Calculations on V4O7F5 (P1) with Meep, on r²SCAN+U with the gap of HSE06 yield a wire-grid polarisation extinction ratio for 193 nm light of 24.1 dB and a transmittance of the wire-grid polariser at a wavelength of 193 nm of 28 %.